Simulation summary

r²SCAN+rVV10 run on Cu2InAlTe4 [I-42m], (001) surface finished: surface energy per unit area = 0.42 J/m2
r2SCAN run on trigonal V2Ti2Rh2N3 [P-3m1, trigonal] finished: atomic volume = 10.8 A^3/atom
LDA run on Ta3Be2Si [Cmcm] finished: calculated VBM–CBM gap = 0.00 eV
r²SCAN+U run on KFe3(SO4)2(OH)6 [R-3m], neutral O vacancy finished: change in total supercell magnetisation on introducing a vacancy = 0.00 μB